{"compound": "BeLi4F6", "space_group": "Cc", "method": "r²SCAN", "nearest neighbours (Be–F) [Å]": 1.53, "nearest neighbours (Li–F) [Å]": 1.84}
{"compound": "Cs5TlF6", "space_group": "C2/m", "method": "r²SCAN", "nearest neighbours (Tl–F) [Å]": 2.85, "nearest neighbours (Cs–F) [Å]": 2.95}
{"compound": "YMgNiCu", "space_group": "F-43m", "method": "r²SCAN", "nearest neighbours (Mg–Ni) [Å]": 2.83, "nearest neighbours (Y–Cu) [Å]": 2.83}
{"compound": "CrAlSe3", "space_group": "P21/m", "method": "r²SCAN+rVV10", "nearest neighbours (Al–Se) [Å]": 2.33, "nearest neighbours (Cr–Se) [Å]": 2.53}
{"compound": "GeH3SBr3", "space_group": "Pc", "method": "r²SCAN+rVV10", "nearest neighbours (H–S) [Å]": 1.37, "nearest neighbours (H–Br) [Å]": 2.19, "nearest neighbours (Ge–Br) [Å]": 2.49}
{"compound": "Au2Sr2Ba", "space_group": "P4/mbm", "method": "r²SCAN", "nearest neighbours (Au–Au) [Å]": 3.03, "nearest neighbours (Ba–Au) [Å]": 3.36, "nearest neighbours (Sr–Au) [Å]": 3.37}
{"compound": "BiLiGe2O6", "space_group": "C2/c", "method": "r²SCAN", "nearest neighbours (Ge–O) [Å]": 1.73, "nearest neighbours (Li–O) [Å]": 1.95, "nearest neighbours (Bi–O) [Å]": 2.20}
{"compound": "CdLiSI", "space_group": "R3m", "method": "r²SCAN+rVV10", "nearest neighbours (Li–S) [Å]": 2.36, "nearest neighbours (Cd–S) [Å]": 2.53, "nearest neighbours (Li–I) [Å]": 2.71}